r2SCAN gives As3Ga6InSb4 [R3m, no. 160] ((0001)-plane biaxial strain: -3%, cell clamped out of plane) an energy relative to the unstrained structure of 23.54 meV per atom and an avg. in-plane stress (+ = tension) of -4.860 GPa.

LDA predicts that Cd3MgS2Se2 [Cmmm, no. 65] (uniaxial strain ∥ [010]: +0.5%) has an energy relative to the unstrained structure of 0.139 meV per atom and a uniaxial stress (tension positive) of 0.592 GPa.

SevenNet-l3i5 (machine-learned potential) gives Mo3Si2W3 [R32, no. 155] (under biaxial strain of -1% in the (0001) plane) an energy relative to the unstrained structure of 2.521 meV per atom and an avg. in-plane stress (+ = tension) of -2.628 GPa.

BEEF-vdW predicts that Mg7Zn [P-6m2, no. 187] (uniaxial strain ∥ [1-100]: +0.5%) has an energy relative to the unstrained structure of 0.061 meV per atom and a uniaxial stress (tension positive) of 0.319 GPa.

MACE-MPA-0 (machine-learned potential) gives CdSSe5Zn5 [P3m1, no. 156] (uniaxial strain ∥ [11-20]: -2.4%) an energy relative to the unstrained structure of 2.982 meV per atom and a uniaxial stress (tension positive) of -1.661 GPa.

PET-MAD-S 1.6 (machine-learned potential) gives Zr2PbP [P63/mmc] (-0.5% biaxial strain in the (10-10) plane) an energy relative to the unstrained structure of 0.561 meV per atom and an avg. in-plane stress (+ = tension) of -0.779 GPa.

r2SCAN gives Cl3PbRb [R-3, no. 148] (under biaxial strain of +1.6% in the (11-20) plane) an energy relative to the unstrained structure of 0.574 meV per atom and an avg. in-plane stress (+ = tension) of 0.199 GPa.

Stillinger-Weber (force field) predicts that CdHg4SSe3Te [C2221, no. 20] (under biaxial strain of -2% in the (010) plane) has an energy relative to the unstrained structure of 4.451 meV per atom and an avg. in-plane stress (+ = tension) of -1.264 GPa.